monoclinic TaNbW2Ge2Si6 in Pm, superlattice with a 1 + 1 repeat | r²SCAN | mean nearest-neighbour (NN) distance of niobium for a coordination number of 10: 2.694 angstrom | mean nearest-neighbour (NN) distance of tantalum for a coordination number of 10: 2.697 angstrom